Calculated properties

CH3CHOH/Ir(111) (methylcyclopentadienyl precoverage 1.9 nm⁻²), 1.61 nm² cell; optB88-vdW//rev-vdW-DF2 (remark: the same calculation in rev-vdW-DF2 missed its lab check on clean surfaces); energy of formation from CH4(g), H2O(g) and H2(g): 1.20 eV